Crystal, Symmetry, System, Theory, Cell parameter a [Å], b [Å], Lattice parameter c [Å], Mean distance between the dopant and its 4 nearest neighbours [Å], ΔV/V (per-atom volumes) [%]
monoclinic Zn₂Hg₃Te₅, "Cm, No. 8", "Ga dopant on a Zn site, 1 in 6", DFT (r2SCAN), 7.838, 22.73, 4.483, 2.682, 1.329